First-principles data

[DFT (r2SCAN)] Si-for-W substitution at the CSL interface of tetragonal WSi₂(110) and TiN(111) (Ti-terminated), 0.71 nm² per antisite atom, 4:9 surface unit cells, rotation angle 0.2°, misfit strains of 1.2% and 0.4% taken up by TiN (remark: not checked against measurements; an idealized interface, with no sites tried inside the TiN; the conductor would break within itself first): free-surface segregation energy from a substitutional site in bulk WSi2 (negative if bound) (antisite atom on the WSi2 fracture surface) = -4.81 eV